Simulation summary

| crystal | symmetry | theory | result |
|---|---|---|---|
| ZrBeSi | P6$_{3}$/mmc, no. 194 | r2SCAN meta-GGA | Bader partial charge averaged over Zr sites 1.50 e; Bader partial charge averaged over Be sites 1.23 e; Bader partial charge averaged over Si sites -2.72 e |
| ZrCoAl$_{3}$ | Pnma, no. 62 | r2SCAN meta-GGA | small-sphere absorption in water over the 400–700 nm range 12 μm²/μm³; small-sphere absorption in water over the 700–1350 nm range 6.4 μm²/μm³ |
| SnSbSe | R$\bar{3}$m, no. 166 | r2SCAN+rVV10 | bulk modulus (K) 25.7 GPa |
| LaHfAuAs$_{3}$ | P2$_{1}$/m, no. 11 | r2SCAN meta-GGA | Im ε$_{inter}$ at ħω = 0.5 eV 33; Im ε$_{inter}$ at ħω = 0.75 eV 24; Im ε$_{inter}$ at ħω = 1 eV 14; Im ε$_{inter}$ at ħω = 1.25 eV 9.5; Im ε$_{inter}$ at ħω = 1.5 eV 9.4; Im ε$_{inter}$ at ħω = 2 eV 13 |